Computed values

the gas-phase dissociation SnH3Cl → SnH2Cl + H | PBE0-D3(BJ)//ωB97X-D3(BJ) (remark: not checked against measurements) | dissociation energy at 0 K: 3.02 eV
interstitial O in a non-crystalline In-Ga-Zn mixed oxide (In:Ga:Zn = 1:1:4 by moles of metal), at a site where it rests at charge 0 as a peroxide ion, with O bonded to Zn at 1.94 Å, Zn at 1.94 Å, In at 2.54 Å, and O bonded to In at 2.12 Å, Zn at 2.21 Å, Fermi level at the conduction band minimum, against ½O2 | DD-PBE0 (remark: a learned potential made the glass; not checked against measurements, and a related check on crystals missed; one site in one model) | E_f (q = 0): 0.84 eV | E_f (q = -2): -1.89 eV
the gas-phase ligand exchange MoO2F2 + Zn(C2H5)2 → MoO2(C2H5)F + Zn(C2H5)F | ωB97M-V//ωB97X-D3(BJ) (remark: not checked against measurements; the saddle lies below the separated products; a lower saddle may exist) | singlet TS enthalpy relative to isolated reactants (T = 298 K): -7.8 kJ/mol
HF-induced splitting of Si(OSiH3)(OH)2-OSiH3 (SiO2 model cluster) at its Si–O bond under aqueous conditions, 2 further explicit waters, etchant at 1 mol/L, associative path | LC-ωPBE-D3(BJ)/SMD//B3LYP-D4 (remark: this method missed its lab check) | effective activation Gibbs energy at 25 °C (maximum rise above the lowest preceding minimum, reactants included): 70.3 kJ/mol | log10(k_Eyring/s⁻¹) per bond at 25 °C with 1 mol/L etchant: 0.5
SiBrCl3 adsorbed on Si-terminated ZrSi2(021) (axes c < a < b) | rev-vdW-DF2 (remark: this method missed its lab check) | adsorption energy (negative values indicate binding): -0.40 eV | E_form using HCl, SiH4, HBr and H2 gases as references: -3.51 eV
amorphous In-Ga-Zn oxide (In:Ga:Zn = 2:2:1), O atom (bonded to 2 In and 1 Ga; 3.80 Å from the defect) at interstitial H (charge -1; as a hydroxyl; nearest metals Zn at 2.3 Å, Ga at 2.4 Å, Ga at 2.4 Å, In at 2.8 Å and In at 2.9 Å) | HSE06 on r²SCAN geometries (remark: such values missed their lab check; a learned potential made the glass; it may ionize in a larger cell; metals trap two of the electrons, and in HSE06 such forms are almost never as stable as charge +1) | oxygen-17 quadrupolar coupling C_Q: 5.53 MHz
In-Ga-Zn oxide (amorphous, 1:3:6 metal atomic ratio), O atom (neighbours Ga at 1.90 Å (which has 3 O), Ga at 1.90 Å (4 O), Zn at 2.01 Å (4 O); 2.37 Å from the defect) at an O vacancy (charge 0; the missing O was bonded to 1 Ga and 3 Zn; nearest metals Zn at 2.1 Å, Zn at 2.1 Å, Zn at 2.5 Å, Ga at 2.6 Å and Ga at 3.1 Å) | HSE06 on r²SCAN geometries (remark: such values missed their lab check; a learned potential made the glass) | oxygen-17 quadrupolar coupling C_Q: 5.34 MHz | η_Q: 0.45
freestanding (011)-oriented ZrO2 thin film 8 cation layers thick, cut from the ferroelectric orthorhombic Pca2_1 phase, polar axis c, with 3 × (O replaced by NH) on each face per 38 Å² cell | r²SCAN+rVV10 (remark: not checked against measurements; it may have no barrier to the lower form; only metastable) | average bond length in cation layer 1 from the positive polar surface: 2.158 Å | average bond length in cation layer 2 from the positive polar surface: 2.176 Å | average bond length in cation layer 3 from the positive polar surface: 2.173 Å | average bond length in cation layer 4 from the positive polar surface: 2.132 Å | average bond length in cation layer 5 from the positive polar surface: 2.134 Å | average bond length in cation layer 6 from the positive polar surface: 2.140 Å
diamond-cubic Ge (Fd-3m), K on Ge's site | DD-RSH-CAM (remark: a further charge may be stable; a charge may not be stable; this method missed its lab check) | minimum stable charge q_min: -3 e
Ga2O3 in the amorphous state, Ga atom (bonded to 5 O; 3.50 Å from the defect) at an O vacancy (charge +2; the missing O was bonded to 3 Ga; nearest metals Ga at 2.3 Å, Ga at 2.4 Å, Ga at 2.7 Å, Ga at 3.0 Å and Ga at 3.3 Å) | r2SCAN meta-GGA (remark: not checked against measurements; a learned potential made the glass; without the cell's charged background, about 0.2 eV higher per unit of positive charge; with the core hole its sign may differ) | initial-state gallium 1s core-electron binding energy minus its mean value in the film without defects: 0.01 eV | change in the atom's initial-state Ga 1s binding energy on introducing the defect: 0.18 eV
gaseous S2Cl2, name: disulfur dichloride | r²SCAN-D4//ωB97X-D3(BJ) (remark: not checked against measurements) | EA (vertical): 0.65 eV | anion VDE: 3.24 eV
hydroxylated (-111)-oriented monoclinic HfO2 bearing 2.3 terminal hydroxyls and 2.3 bridging hydroxyls (OH) per nm², etch step HF(g) → F (on 1 Hf) + H (on 1 O) (HF splitting its H-F bond, starting over Hf and O), 1.31 nm² cell | r²SCAN+rVV10 (remark: not checked against measurements) | reaction energy from the separated reactants to the product: -1.79 eV
sublimation Zr2(C6H18N4Si)2(NMe2)4(s) → Zr2(C6H18N4Si)2(NMe2)4(g) (C6H18N4Si has SMILES CN(C)[Si]([N-2])(N(C)C)N(C)C), molecular crystal, space group C2/c, 2 formula units per primitive cell | rev-vdW-DF2 (remark: this method missed its lab check on differences between like compounds; probably too high, as the crystal has no thermal expansion or disorder) | subl. entropy (298 K, 1 bar): 286 J/(mol K)
amorphous Ta2O5 with 4.7 OH per nm², carrying the product of O-H* + Ru(EtCp)2 → O-Ru(EtCp)* + EtCpH, reaction Ru(EtCp)* + H2 → RuH* + EtCpH, 1.27 nm² cell | r²SCAN+rVV10 (remark: not checked against measurements; a lower path may exist; one patch of a glass that a learned potential made; the saddle covers only part of the step; the slab has a lower form) | apparent activation energy relative to the separated reactants: 0.85 eV
Rh (Fm-3m), kink in the close-packed type-B ledge, whose riser is a triangular microfacet, on the (111) surface, unreconstructed, from the vicinal (9 11 5) surface with kinks 6.7 Å apart and terraces 7.7 Å wide, for the Rh atom with 6 neighbours within 3.20 Å | GGA-PBEsol | atomic shift from the bulk-truncated position perpendicular to the vicinal plane (positive toward the vacuum): -0.15 Å | average bond length change relative to bulk: -2.7 % | centre of gravity of the occupied d states referenced to the Fermi energy: -2.20 eV
zinc-blende AlP (F-43m), F substitutional on P, charge +2, F relaxed off the site | r2SCAN meta-GGA | smallest eigenvalue of the on-site force-constant matrix of F: 3.0 eV/Å² | middle eigenvalue of the on-site force-constant matrix of F: 3.9 eV/Å² | on-site force constant of F along the stiffest direction: 6.9 eV/Å²
Ga dangling bond backed by two As atoms and one O atom near the Al2O3 interface with the cation-terminated (001) face of In0.5Ga0.5As, 0.5 Å into the In0.5Ga0.5As from interface 1, the upper cation-terminated (001) face of In0.5Ga0.5As against Al2O3, total charge 0, reaction: Ga-H → bare Ga + H in a nearby bond | RPBE + transition-state theory with a kT/h prefactor (remark: one path at one site in one model; the bonds that change differ from those named; the products have a lower arrangement; not checked against measurements) | common logarithm of the zero-point-corrected back-reaction rate in s⁻¹ at 125 °C: 8.9 | common logarithm of the zero-point-corrected back-reaction rate in s⁻¹ at 400 °C: 10.7
gaseous W(C6H5O)6 (C6H5O has SMILES [O-]c1ccccc1), from the crystal with space group P21/c, 4 formula units per primitive cell | rev-vdW-DF2 | μ: 0.90 D | mean W-O bond length: 1.926 Å
the reaction Al(C2H5)Cl2* → AlCl2* + C2H5* on Al/Ir-terminated IrAl(110) | rev-vdW-DF2 (remark: this method missed its lab check; an earlier saddle may be higher) | forward activation barrier from the adsorbed reactant: 0.17 eV | energy of the activated complex relative to the reactant in the gas phase: -1.87 eV
SiHI2* on Si-terminated PtSi(011) (setting with b < a < c) | rev-vdW-DF2 | net Bader charge of the adsorbate: -0.05 e | adsorption-induced work function change at a coverage of one adsorbate per 1.58 nm²: -0.09 eV | largest harmonic frequency of the adsorbed species: 2150 cm-1
MoOI2(ads) → MoI2(ads) + O(ads) on the Mo(110) surface | optB88-vdW//rev-vdW-DF2 (remark: this method puts whole depositions too far uphill; a bond is so stretched that an adsorbate may be little more than its pieces) | reaction energy relative to isolated adsorbed species, without coadsorbate interactions: -0.53 eV
gaseous Ag(dmae), name: (2-dimethylaminoethoxo)silver | PBE0-D3(BJ)//ωB97X-D3(BJ) (remark: not checked against measurements) | vertical ionization energy: 7.28 eV | adiabatic ionisation potential (AIP): 7.08 eV | EA (vertical): 0.63 eV | EA (adiabatic, to the rearranged anion): 0.97 eV | vertical electron detachment energy of the rearranged anion: 1.45 eV
the reaction MoOCl2* → MoCl2* + O* on Si-terminated hexagonal MoSi2(10-11) | harmonic transition-state theory on r²SCAN+rVV10//rev-vdW-DF2 (remark: the same calculation in rev-vdW-DF2 missed its lab check on barriers) | base-10 logarithm of the forward reaction rate constant in s⁻¹ at 200 °C: 2.8 | base-10 logarithm of the forward reaction rate constant in s⁻¹ at 300 °C: 4.6 | base-10 logarithm of the forward reaction rate constant in s⁻¹ at 400 °C: 5.9
isolated neutral O–Bi diatomic system, lowest electronic state found, relative to the separate atoms | scalar-relativistic ωB97M-V (remark: not checked against measurements; lacks spin-orbit coupling, which matters here) | pair potential V(r) at r = 1.5 Å: 2.147 eV | pair potential V(r) at r = 1.6 Å: -0.908 eV | pair potential V(r) at r = 1.8 Å: -3.277 eV
methylated amorphous SiO2 (a model of SiOCH), with 2.8 Si-CH3 and 1.4 OH per nm², reaction O-[C3H9Si]* + Hf(NMe2)4 → O-Hf(NMe2)3* + [C3H9Si]NMe2 (Hf(NMe2)4 = tetrakis(dimethylamido)hafnium) at a full inhibitor layer of (dimethylamino)trimethylsilane (bound by SiMe3(NMe2) + H* → SiC3H9* + C2H7N; 0.7 per nm²), 1.45 nm² cell | HSE06-D3(BJ)//r²SCAN+rVV10 (remark: not checked against measurements; one patch of a glass that a learned potential made; the slab may have a lower form) | final-state energy with products adsorbed, relative to reactants at infinite separation: -0.77 eV | reaction energy from the separated reactants to the separated products: -0.64 eV
dissociative electron attachment to gas-phase WH2Cl3 yielding Cl⁻ and WH2Cl2 | CCSD(T)//ωB97X-D3(BJ) (remark: not checked against measurements; a structure keeps a stray imaginary mode) | 0 K thermochemical threshold energy: 0.04 eV
P substituting for the Ge atom at a dangling-bond site (three Ge back bonds) near the Al2O3/Ge(001) interface, 0.5 Å into the Ge from interface 2, the lower (001) face of Ge against Al2O3 | HSE06 hybrid DFT (remark: one site in one model) | total spin magnetisation in charge state 0: 0.00 μB | shortest bond length of the P atom, to Ge, charge state 0: 2.361 Å | IAO charge on the phosphorus atom (q = 0): -0.06 e
amorphous Al2O3 on bixbyite In2O3(001), O atom (bonded to 4 Al at 1.75 to 2.05 Å; 4.6 Å into the amorphous Al2O3 from the interface) in a stack | HSE06 ΔSCF (remark: atoms' shifts narrowly missed their lab check; one small model of the interface; includes this model's interface dipole) | core-level O 1s binding-energy shift (relative to the mean line inside the bixbyite In2O3): 1.32 eV
gaseous PdMe⁺, cation of: methylpalladium | ωB97M-V//ωB97X-D3(BJ) | ground-state spin multiplicity (2S + 1): 1
slab model of the monoclinic Hf0.5Zr0.5O2 (111) surface (P21/c, free-standing, 5 cation layers), Hf and Zr in alternate planes, with 1 HCl taken up on each face per 49 Å² cell | r²SCAN+rVV10 (remark: not checked against measurements) | tensile (+) or compressive (−) surface stress along the cell's 7.29 Å axis: 4.13 N/m | transverse surface stress (90° to the 7.29 Å cell axis, tensile > 0): 0.84 N/m | magnitude of the surface shear stress along the 7.29 Å cell edge: 1.02 N/m
one Rh interstitial in FSG (SiOF) with 7% F, charge +1, mean over cells' lowest sites | r2SCAN meta-GGA (remark: this method missed its lab check; the glass is a bond-switching model) | nearest-neighbor distance of Rh: 2.33 Å
wurtzite CoO(0001) with 5.7 bridging OH per nm² (a model of native cobalt oxide), reaction pyridine → C5H4N* + H* (by C-H scission), 1.40 nm² cell | optB88-vdW//r²SCAN+rVV10 (remark: r2SCAN+rVV10 missed its lab check on barriers; a lower path may exist; includes a rearrangement of the surface; other bonds change too; this method nearly closes the oxide's gap) | transition-state energy relative to the adsorbed state: 0.97 eV